DFT results

## hydroxylated α-cristobalite SiO2(101) (single silanols, 4.9 OH/nm²), band of the O-H stretch of hydrogen-bonded OH bonded to Si (the higher in wavenumber of 2 such; one mode per cell) at the reacting site after the step O-H* + Hf(OiPr)4 → O-Hf(OiPr)3* + iPrOH, in-plane cell area of 1.6 nm²
DFT-PBEsol results
remark: another conformer than in r2SCAN+rVV10; the product may have lower forms
average bond length for the stretching mode: 0.991 angstrom